According to PBE0, Cs2Sr2PAs (space group P4mm, No. 99) (biaxially strained by -1.5% in the (001) plane) has a computed VBM–CBM gap of 2.5 eV. At the HSE06+D3(BJ) level, zirconium(IV) telluride (space group P63mc, No. 186) shows a computed VBM–CBM gap of 0.0 eV. At the MS2 level, Ga4NP3 (space group P3m1) (at 12 GPa) shows a computed VBM–CBM gap of 0.0 eV. According to LDA, TiIr2B4 (space group Immm, No. 71) (in the TiCo2B4 lattice) has a computed VBM–CBM gap of 0.0 eV. According to TM, SmAuO3 (space group Pm-3m, No. 221) has a computed VBM–CBM gap of 0.0 eV. According to HSE06, In5GaAs2Sb4 (space group Pm, No. 6) has a computed VBM–CBM gap of 0.0 eV. At the DD-r2SCANH level, C12H9NOS2 (space group P21/c) shows a computed VBM–CBM gap of 4.6 eV. According to DD-r2SCANH, NaH6PO6 (space group P212121, No. 19) has a computed VBM–CBM gap of 10.3 eV.